First-principles data

In3GaAlN5 (space group Cm) was studied in MACE-MPA-0 (machine-learned potential), where its G<sub>H</sub> equals 76.05 GPa, its VRH Young's modulus equals 197.2 GPa, its isotropic Poisson ratio (VRH) equals 0.296, its isotropic aggregate V<sub>P</sub> equals 6.138 km/s, its polycrystalline transverse sound velocity equals 3.303 km/s and its Debye temperature Θ<sub>D</sub> from the average sound velocity equals 477.2 K.
GaMg<sub>3</sub>As (space group Pm-3m, No. 221) was studied in PET-MAD-S 1.6 (machine-learned potential), where its G<sub>H</sub> equals 15.07 GPa, its VRH Young's modulus equals 39.87 GPa, its C11 equals 87.33 GPa, its C12 equals 12.69 GPa, its C44 equals 7.33 GPa and its isotropic Poisson ratio (VRH) equals 0.323.
Bi<sub>3</sub>Ir (space group Im-3, No. 204) was studied in PET-OMat-S (machine-learned potential), where its G<sub>H</sub> equals 37.24 GPa, its VRH Young's modulus equals 96.02 GPa, its C11 equals 144.5 GPa, its C12 equals 41.68 GPa, its C44 equals 29.94 GPa and its isotropic Poisson ratio (VRH) equals 0.289.
ZnCdK<sub>2</sub>Sb<sub>2</sub> (space group P-6m2, No. 187) was studied in PET-MAD-S 1.6 (machine-learned potential), where its G<sub>H</sub> equals 18.38 GPa, its VRH Young's modulus equals 44.28 GPa, its C11 equals 80.66 GPa, its C12 equals 23.59 GPa, its C13 equals 9.55 GPa and its C33 equals 23.35 GPa.
Measurements on Sn3N4 (γ, spinel, Fd-3m) find a shear modulus of 64 GPa (nanoindentation). Sn3N4 (space group P31c) was studied in PET-OMat-S (machine-learned potential), where its G<sub>H</sub> equals 47.41 GPa, its VRH Young's modulus equals 125.2 GPa, its C11 equals 169.3 GPa, its C12 equals 75.83 GPa, its C13 equals 89.08 GPa and its C33 equals 208.8 GPa.
Within Stillinger-Weber (force field), ordered CdS<sub>0.5</sub>Te<sub>0.5</sub> (space group R3m, No. 160) is found to have a G<sub>H</sub> of 26.17 GPa, a VRH Young's modulus of 66.60 GPa, a C11 of 81.97 GPa, a C12 of 30.46 GPa, a C13 of 29.95 GPa and a C33 of 94.60 GPa.
AlBNAs (space group R3m) was studied in PET-OMat-S (machine-learned potential), where its G<sub>H</sub> equals 97.51 GPa, its VRH Young's modulus equals 238.2 GPa, its C11 equals 310.9 GPa, its C12 equals 64.58 GPa, its C13 equals 53.72 GPa and its C33 equals 317.1 GPa.
Within rigid-ion Morse (force field), titanium orthosilicate (TiSiO<sub>4</sub>) (space group Cmmm, No. 65) is found to have a G<sub>H</sub> of 128.8 GPa and a VRH Young's modulus of 332.9 GPa.
Within PET-OMAD-S (machine-learned potential), Al<sub>8</sub>In<sub>2</sub>P<sub>5</sub>Sb<sub>5</sub> (space group Cm, No. 8) is found to have a G<sub>H</sub> of 29.43 GPa, a VRH Young's modulus of 76.02 GPa, an isotropic Poisson ratio (VRH) of 0.291, a H<sub>V</sub> (empirical estimate) of 4.445 GPa, an isotropic aggregate V<sub>P</sub> of 5.014 km/s and a polycrystalline transverse sound velocity of 2.720 km/s.
Experimentally, TiN (Fm-3m) has a shear modulus of 210 GPa (polycrystal, 298 K), a Young's modulus of 450 GPa (298 K), a C11 of 625 GPa (cubic), a C12 of 171 GPa (cubic), a C44 of 163 GPa (cubic) and a Poisson's ratio of 0.19 (polycrystal, 298 K). Within MACE-MPA-0 (machine-learned potential), titanium nitride (TiN) is found to have a G<sub>H</sub> of 163.9 GPa, a VRH Young's modulus of 401.4 GPa, a C11 of 542.7 GPa, a C12 of 92.23 GPa, a C44 of 132.3 GPa and an isotropic Poisson ratio (VRH) of 0.224.
PdPtCo<sub>2</sub> (space group Pmmm, No. 47) was studied in EAM (force field), where its G<sub>H</sub> equals 66.18 GPa, its VRH Young's modulus equals 180.6 GPa, its isotropic Poisson ratio (VRH) equals 0.365, its isotropic aggregate V<sub>P</sub> equals 4.809 km/s, its polycrystalline transverse sound velocity equals 2.220 km/s and its Debye temperature Θ<sub>D</sub> from the average sound velocity equals 316.9 K.
Within DFT (PBEsol), ordered Sc<sub>0.8</sub>Al<sub>0.2</sub>N (space group R-3m, No. 166) is found to have a G<sub>H</sub> of 158.9 GPa, a VRH Young's modulus of 384.1 GPa, a C11 of 440.6 GPa, a C12 of 119.7 GPa, a C13 of 98.31 GPa and a C33 of 465.6 GPa.